Simulation summary

[r2SCAN on r2SCAN+rVV10 geometries] unsupported (101) nanosheet comprising 6 cationic layers of t-Hf0.5Zr0.5O2 (P42/nmc), indexed on a 3.6 × 3.6 × 5.2 Å cell, Hf and Zr in alternate planes, 1×2 cell, bare, doped with 2 La for Hf and 1 O vacancy per 90 Å² cell, dopants in the outermost cation layer at the face with the lower vacuum level before doping (remark: the same calculation in r2SCAN+rVV10 missed its lab check; the doped film is only metastable with the dopants in the middle): segregation energy relative to the film center (negative if favorable) = -1.614 eV per La
[LDA on r2SCAN+rVV10 geometries] a free-standing (101) film of 6 cation layers cut from anatase (I41/amd) TiO2, 2×1 cell, bare, doped with 1 La for Ti and 1 interstitial H per 39 Å² cell, dopants in the outermost cation layer (remark: the same calculation in r2SCAN+rVV10 missed its lab check): segregation energy relative to the film center (negative if favorable) = -1.525 eV per La
[one-shot HSE06 on r2SCAN+rVV10 orbitals and geometries] free-standing (001) slab of monoclinic (P21/c) ZrO2 with 6 cation layers, 2×1, no adsorbates, 1 La_Zr + 1 F_O / 54 Å², dopants in the outermost cation layer (remark: the same calculation in r2SCAN+rVV10 missed its lab check): segregation energy relative to the film center (negative if favorable) = -1.856 eV per La
[r2SCAN+rVV10] a free-standing (-111) film of 6 cation layers cut from monoclinic (P21/c) HfO2, with 2 H2O taken up on each face, doped with 1 La for Hf and 1 interstitial H per 44 Å² cell, dopants in the second cation layer (remark: this method missed its lab check): segregation energy relative to the film center (negative if favorable) = -0.011 eV per La